Calculated properties

compound; symmetry; case; functional; remark; result; observed
complex formation equilibrium [In(C2H7NO)(H2O)4]³⁺ + C2H7NO ⇄ [In(C2H7NO)2(H2O)2]³⁺ + 2 H2O in aqueous medium; -; ligand, in any protonation state: ethanolamine; r2SCAN-D4/SMD//B3LYP-D4 with no outer waters; "the same calculation in ωB97M-V/SMD missed its lab check; the method's mean absolute error on like measurements is 8.8 log units"; log10 of the stability constant at 25 °C 7.8; -
Al(132) surface; Fm-3m; stepped surface with (111) terraces, unreconstructed; r2SCAN+rVV10 on rescaled PBEsol geometries; not checked against measurements; electron work function 4.26 eV; Al (Fm-3m): work function 4.2 eV (average value)
gas-phase reaction cyclo[C(CH2CH3)(SiCl3)CHCHCHCH] → cyclo[C(CHCH3)CHCHCHCH] + SiHCl3; -; -; RPBE//PBE0-D3(BJ); not checked against measurements; enthalpy of reaction at 298 K 51.0 kJ mol⁻¹; -
Al-Ti compound Al3Ti; I4/mmm; off-center F_Al, Al(4d) site in the D0_22 phase; DFT-r2SCAN; -; "Ω_rel (supercell size: 256 sites) 2.7 Å3; d_min(defect–Al) 1.83 angstrom; Δr(F), displacement of the defect atom from the site centre 1.07 angstrom"; -
non-crystalline In–Ga–Zn oxide with [In]:[Ga]:[Zn] = 5:1:6; -; "Zn atom (bonded to 4 O; 3.81 Å from the defect) at interstitial H (charge -1; as H on metal; nearest metals Zn at 1.7 Å, Zn at 1.8 Å, In at 2.6 Å, In at 2.9 Å and Ga at 3.0 Å)"; HSE06 on r2SCAN geometries; "such values missed their lab check; a learned potential made the glass; usually not the lowest form at this charge"; ⁶⁷Zn C_Q -20.4 MHz; -
GeAsSe; Pnna; I on Se's site; DD-RSH-CAM; this method missed its lab check; "(1+/1-) charge transition level above the VBM 1.73 eV; (1+/1-) charge transition level below the CBM 0.76 eV"; -
gaseous Mo(CO)6; -; 10 Pa in a N2 background of 100 Pa; unimolecular rate theory on ωB97M-V//PBE0-D3(BJ); this method missed its lab check on main-group rates; "upper bound on the total one-step unimolecular decomposition rate constant, as log10(k/s⁻¹), at 100 °C -2.9; upper bound on the total one-step unimolecular decomposition rate constant, as log10(k/s⁻¹), at 200 °C 1.6; upper bound on the total one-step unimolecular decomposition rate constant, as log10(k/s⁻¹), at 300 °C 4.4; upper bound on the total one-step unimolecular decomposition rate constant, as log10(k/s⁻¹), at 400 °C 5.6; temperature where the upper bound to the summed rate of one-step unimolecular decomposition pathways equals 0.01 s⁻¹ 115 °C"; -
InSb (indium antimonide); F-43m; (111) intrinsic stacking fault, compressed by 3% perpendicular to the plane, with the work term for that constant stress included, periodic images 51 Å apart; TASK on r2SCAN geometries; "not checked against measurements; a shift away from the gap comes only from the repetition"; "theoretical narrowing of the energy gap E_g -0.009 eV; valence-band offset relative to the perfect crystal (positive when the edge is higher) -0.003 eV; conduction band offset relative to the perfect crystal (positive upward) 0.007 eV"; -
monoclinic (P21/c) Hf0.5Zr0.5O2 with Ga on 12.5% of the cation sites and Nb on 12.5% of the cation sites; -; stress-free, one quasi-random Hf12Zr12Ga4Nb4O64 cell; HSE06 on r2SCAN+rVV10 geometries; not checked against measurements; theoretical E_g (counting any defect levels) 4.44 eV; -
a-InGaZnO4 (cooling rate 270 K/ps); -; "Zn atom (bonded to 4 O; 2.87 Å from the defect) at interstitial H (charge +1; as a hydroxyl; nearest metals Zn at 2.5 Å, Ga at 2.6 Å, In at 2.6 Å, Zn at 2.9 Å and In at 3.1 Å)"; DFT-r2SCAN; "such values missed their lab check; a learned potential made the glass"; "⁶⁷Zn C_Q 31.8 MHz; EFG asymmetry parameter η 0.75"; -
O_N substitution in the TiN(001)/amorphous ZrO2/TiN(001) sandwich; -; 4.2 Å deep in the electrode from interface 1, site with 6 Ti nearest neighbours, areal density 8.6×10¹³ cm⁻²; DFT-r2SCAN; "one site in one model; not checked against measurements"; E_form (E_F = electrode Fermi level, μ referenced to molecular O2 and N2) -1.78 eV; -
amorphous form of In2O3; -; "O atom (bonded to 4 In; 2.58 Å from the defect) at an O vacancy holding two H (charge +2; as one H on metal and a hydroxyl; the missing O was bonded to 4 In; nearest metals In at 2.0 Å, In at 2.3 Å, In at 2.4 Å, In at 3.0 Å and In at 3.7 Å)"; HSE06 on r2SCAN geometries; "such values missed their lab check; a learned potential made the glass"; C_Q(¹⁷O) -2.33 MHz; -
pristine β-Ga2O3(010); -; reaction Ga(Me2amd)2* + H(Me2amd)(g) → Ga(Me2amd)3* + H* (on O) (Me2amd = N,N'-dimethylacetamidinate) at a top Ga atom (originally bonded to 3 O), in-plane supercell area: 1.37 nm2; rev-vdW-DF2//r2SCAN+rVV10; "not checked against measurements; a state may be metastable; crowded by its periodic images; the surface is metastable, as it has a lower form"; reaction energy of the ligand's uptake -1.27 eV; -
1,2,4-triazole adsorbed on bare W(110); -; coverage 0.88 per nm², intact; rev-vdW-DF2; the same calculation in r2SCAN+rVV10 missed its lab check; adsorption energy, defined as E(adsorbate/surface) − E(surface) − E(free adsorbate) -2.21 eV; -
hydroxylated monoclinic HfO2(-111), with 2.3 terminal OH and 2.3 bridging OH per nm²; -; "reaction O-MoF5* + H2O → O-MoF4(OH)* + HF (co-reactant's ligand exchange; following O-H* + MoF6 → O-MoF5* + HF; the grafted Mo is bonded to two O of the surface), 1.31 nm² cell"; transition-state theory on RPBE//r2SCAN+rVV10; "r2SCAN+rVV10 missed its lab check on barriers; a higher saddle may lie on the way; the barrier may be largely the molecule's release from another site; the reference surface relaxed to a lower form"; "log10 of the reaction rate per free site in s⁻¹ from the gas at 1 Torr and 300 °C -7.2; log10 of the reaction rate per free site in s⁻¹ from the gas at 1 Torr and 400 °C -5.9; log10 of the surface reaction rate constant in s⁻¹, starting from the adsorbed state, at 100 °C -11.0; log10 of the surface reaction rate constant in s⁻¹, starting from the adsorbed state, at 200 °C -6.0; log10 of the surface reaction rate constant in s⁻¹, starting from the adsorbed state, at 300 °C -2.7; log10 of the surface reaction rate constant in s⁻¹, starting from the adsorbed state, at 400 °C -0.4"; -
AlN(10-10) with one NH2 adsorbed at each top-layer Al site and one H at each top-layer N site; -; "C atom (in C2H6Al; bonded to 3 H and Al; one of 2 alike) of the adsorbed product of the step N-H* + AlMe3 → N-AlMe2* + CH4, areal coverage of 1.08 per square nanometer"; r2SCAN on r2SCAN+rVV10 geometries; the product may have lower forms; "Q_Bader of C (ground state) -0.65 e; Bader charge on core-ionised C, counting the hole's positive charge -1.33 e; adsorbate Bader electron gain in the core-hole state (overstates charge transfer) 0.14"; -
the reaction Mo((CH3)3CN)2(N(CH3)2)2* → Mo((CH3)3CN)2(N(CH3)2)* + N(CH3)2* on Si-terminated tetragonal MoSi2(112) precovered with 15.7 Si per nm²; -; 1.65 nm² cell; optB88-vdW//rev-vdW-DF2; "the same calculation in rev-vdW-DF2 missed its lab check on clean surfaces' barriers; the surface itself rearranges; the layer rearranges into a lower form than its reference; the search may have missed a lower arrangement of the layer; the layer is metastable"; "energy barrier for the surface reaction from the adsorbed initial state 0.23 eV; TS energy vs. gas-phase reactant -3.15 eV"; -
amorphous In-Zn oxide (In:Zn = 5:1); -; "O atom (neighbours Zn at 1.90 Å (which has 4 O), Zn at 2.03 Å (4 O), Zn at 2.05 Å (4 O), In at 2.23 Å (6 O); 2.38 Å from the defect) at interstitial H (charge 0; as H on metal; nearest metals Zn at 1.9 Å, Zn at 2.8 Å, Zn at 3.0 Å, In at 3.0 Å and In at 3.1 Å)"; LAK on r2SCAN geometries; "a learned potential made the glass; this form is never the stable one in HSE06"; "s-orbital spin population in the atom's PAW sphere 0.005 electrons; n_p↑ − n_p↓ within the atomic PAW sphere 0.084 electrons"; -
the aqueous cleavage of the B-O bond of B(OH)F-OSi(OH)3 (a cluster model of borosilicate glass) by water; -; 3 further explicit waters, in pure water, associative path; r2SCAN-D4/SMD//B3LYP-D4; this method missed its lab check; "Gibbs energy of activation at 25 °C taken as the largest increase from the reactants or any preceding minimum 28.7 kJ mol⁻¹; log10 of the per-bond transition state theory rate in s⁻¹ at 25 °C in pure H2O 7.8"; -
β-Si3N4; P63/m; Mn on Si's site, net spin 3 μB at charge 0 and 4 μB at charge -1; DD-r2SCAN; -; "configuration coordinate displacement ΔQ for the 0/-1 transition 1.19 amu^½ Å; largest single-atom relaxation between charge states 0 and -1 0.12 angstrom"; -
gaseous CH2CHNCH2; -; 10 Pa in 100 Pa of N2; unimolecular rate theory on r2SCAN-D4//PBE0-D3(BJ); "the same calculation in ωB97M-V missed its lab check on main-group rates; faster routes may be missing"; "upper bound on the total one-step unimolecular decomposition rate constant, as log10(k/s⁻¹), at 100 °C -28.8; upper bound on the total one-step unimolecular decomposition rate constant, as log10(k/s⁻¹), at 200 °C -19.0; upper bound on the total one-step unimolecular decomposition rate constant, as log10(k/s⁻¹), at 300 °C -12.7; upper bound on the total one-step unimolecular decomposition rate constant, as log10(k/s⁻¹), at 400 °C -8.4; temperature where the upper bound to the summed rate of one-step unimolecular decomposition pathways equals 0.01 s⁻¹ 655 °C"; -
near-interface oxygen vacancy in a-ZrO2/a-Al2O3; -; at a depth of 5.2 Å in amorphous Al2O3 from interface 2, 3-fold coordinated by Al; DFT-HSE06; "one site in one model; a lower structure may be missing; this method missed its lab check"; "E(+2/0) − E_V, with E_V of amorphous ZrO2 3.80 eV; separation between the amorphous ZrO2 conduction-band edge and the +2/0 trap level, E_C − E_t 1.27 eV; E(+2/0) − E_V, with E_V of amorphous Al2O3 3.58 eV; separation between the amorphous Al2O3 conduction-band edge and the +2/0 trap level, E_C − E_t 1.86 eV"; -
reaction 1/2 [RhCl(PF3)2]2(g) + 1/2 H2O(g) → Rh(s) + 2 PF3(g) + 1/4 O2(g) + HCl(g); -; -; rev-vdW-DF2; this method missed its lab check, putting depositions too far uphill; "reaction energy without zero-point or thermal corrections 2.27 eV; reaction free energy at 200 °C with each gas at 1 bar 0.37 eV; reaction free energy at 300 °C with each gas at 1 bar 0.02 eV; reaction free energy at 400 °C with each gas at 1 bar -0.32 eV"; -
[Hg(NH3)6]²⁺(aq); -; octahedral, S = 0; ωB97M-V/SMD//B3LYP-D4 with 12 explicit outer waters; -; sum of IAO charges on the outer-shell water molecules 0.16 e; -
TaCl5 adsorbed on Ir(111)-(2×2)-O with 0.25 ML O in fcc hollows; -; molecular adsorption, coverage 0.98 nm⁻²; rev-vdW-DF2; "at best metastable, as a reacted form is lower in r2SCAN+rVV10; a bond of the surface opens"; min. d(Ta–O), adsorbate Ta to surface O 1.83 angstrom; -
CO2 adsorbed on Pt(111); -; -; RPBE//rev-vdW-DF2; the same calculation in rev-vdW-DF2 missed its lab check; "energy of adsorption (negative = exothermic) 0.10 eV; formation energy referenced to gas-phase H2O, CH4 and H2 2.12 eV"; -
amorphous In-Zn oxide (In:Zn = 1:5); -; "O atom (bonded to 4 Zn; 2.98 Å from the defect) at interstitial H (charge +1; as a hydroxyl; nearest metals Zn at 2.5 Å, Zn at 2.5 Å, Zn at 2.6 Å, Zn at 2.7 Å and Zn at 2.8 Å)"; DFT-r2SCAN; "not checked against measurements; a learned potential made the glass; includes a lasting rearrangement of the glass; without the cell's charged background, about 0.2 eV higher per unit of positive charge; with the core hole its sign may differ"; "O 1s XPS binding energy shift (initial-state approximation) referenced to the mean of all O sites in the defect-free film -0.15 eV; initial-state O 1s core-level shift (CLS) from the same atom's binding energy in the pristine structure 0.11 eV"; -
BN; F-43m; Na on B's site, charge +1, 3 unpaired electrons, no free-carrier scattering, 1e20 defects/cm³; HSE06 (partly with r2SCAN force constants) + T-matrix and Boltzmann transport; "the same calculation in r2SCAN missed its lab check on dopants that give free carriers; leaves out scattering by the defect's spin or reorientation; from a small supercell, whose images affect the defect strongly"; "mean phonon-defect scattering rate at 3 THz (mass perturbation only) 0.021 ns⁻¹; mean phonon-defect scattering rate at 4 THz (mass perturbation only) 0.070 ns⁻¹; mean phonon-defect scattering rate at 6 THz (mass perturbation only) 0.42 ns⁻¹; mean phonon-defect scattering rate at 8 THz (mass perturbation only) 1.7 ns⁻¹; mean phonon-defect scattering rate at 12 THz (mass perturbation only) 21 ns⁻¹; mean phonon-defect scattering rate at 16 THz (mass perturbation only) 61 ns⁻¹"; -
uncovered (110) face of molybdenum; -; "surface Mo atom (bonded to 10 Mo, and to 2 C of the adsorbate; 0.1 Å above the adsorbate-free surface's top heavy atom; one of 2 alike) beside intact adsorbed benzene, areal coverage of 0.89 per square nanometer"; r2SCAN ΔSCF on r2SCAN+rVV10 geometries; its lab check passed, but had no case like this; "BE(Mo 3d5/2) relative to the Fermi edge with single-line experimental calibration 227.77 eV; Mo 3d5/2 core-level shift with respect to the substrate line -0.13 eV; initial-state contribution to the Mo 3d5/2 core-level shift relative to the substrate peak -0.03 eV; final-state contribution to the Mo 3d5/2 core-level shift relative to the substrate peak -0.10 eV"; -
bare Cu(111); -; "tetrakis(dimethylamido)zirconium adsorbed on a full inhibitor layer of acetic acid (bound by AcOH → C2H3O2* + ½ H2; 6.7 per nm²), less one molecule per cell,, 1.48 nm² cell"; rev-vdW-DF2//r2SCAN+rVV10; not checked against measurements; E_ads of the molecule (negative = bound) -0.61 eV; -
nitrogen dangling bond with two N–Si back bonds near the interface between SiO2 and Si3N4; -; 2.9 Å from interface 2 on the amorphous Si3N4 side; TASK; "one site in one model; shallow levels aren't counted"; "stable charge state q at E_F = E_V (amorphous Si3N4) 0.00 e; thermodynamically stable charge state for E_F at the a-Si3N4 CBM -1 e"; -
pristine (101) face of TiO2 in the anatase structure; -; ordered monolayer of the amine C10H6F17N (R-NH2 → RNH2*, R = 1H,1H,2H,2H-perfluorodecyl); r2SCAN+rVV10 on rev-vdW-DF2 geometries; this kind of calculation missed its lab check; packing density with the lowest energy per molecule among 2.07, 2.58 and 3.45 2.07 molecules/nm²; -